Calculations on NbMoS2Se2 (space group P-6m2, No. 187) with PBE+D3(BJ) yield a lattice parameter a of 3.276 angstrom and a c-axis lattice parameter of 12.34 angstrom. Calculations on a (110) slab of Li (about 11 Å thick, with Mg for the outermost Li) with DFT-PBE yield a work function Φ of 3.5 eV. With DFT-PBEsol, we obtain for GeSi5 (space group C2/m, No. 12) an avg. distance from Ge to its 4 NNs of 2.398 angstrom. Calculations on the (110) surface plane of Al5Ni4Pt (space group P4/mmm, No. 123) (8.2 Å film) with DFT-PBEsol yield a surface energy γ of 1.7 J m⁻². Calculations on an atomically thin sheet of Bi2Sb2SeTe5 with DFT-PBEsol (remark: doubtful) yield an ionisation energy of 5.2 eV. Calculations on the (11-20) surface plane of NbTaCN (space group R3m, No. 160) (6.3 Å film) with DFT-PBE yield an average distance from each atom to its closest neighbor of 2.093 angstrom, a film thickness measured between the outermost atomic centers of 4.784 angstrom and a closest atom–atom distance of 2.028 angstrom. With DFT (LDA), we obtain for Cd5Mg3S8 (space group Pm, No. 6) an electron effective mass m* of 0.17 mₑ. With DFT-PBEsol, we obtain for the (100) surface plane of ZrO2 (space group P42/nmc, No. 137) (7.2 Å film) a computed band-gap energy of 3.4 eV. Experimentally, bulk ZrO2 (tetragonal, P42/nmc) has a band gap of 5.8 eV. With PBE+D3(BJ), we obtain for an atomically thin sheet of alpha-SnO (2 layers) a cleavage energy of 0.6 J m⁻². Calculations on Ti2SiGe (space group C2/m, No. 12) with DFT-PBEsol yield a DOS within ~0.4 eV of EF of 0.636 states/eV per atom. Calculations on MoWTe4 (space group P-6m2, No. 187) with HSEsol yield a computed widest gap in the density of states around EF of 1.180 eV and a computed HOMO-LUMO energy gap ΔEHL of 1.180 eV. Calculations on TiHfSi2O8 (space group I-4m2, No. 119) with WC yield a ΔHf of -3.2 eV atom⁻¹.